First-principles data

Compound, Symmetry, System, Theory, Remark, Result
orthorhombic In4N2PAs, Pmm2, at 3 GPa, DFT (r2SCAN), -, computed band gap 0.00 eV
orthorhombic CoFe5, Amm2, "+2.4% strain along [100], no Poisson relaxation", hybrid DFT (HSE06), -, magnetic moment 2.64 μB/atom
tetragonal CaCuFeGe2, I-4m2, +1.2% (001) biaxial strain, optB88-vdW, not the ground state, magnetic moment 0.40 μB/atom
orthorhombic Y2CuGe6, Amm2, -, r2SCAN-L, doubtful: it includes the strain energy of another functional's geometry, formation energy -0.40 eV/atom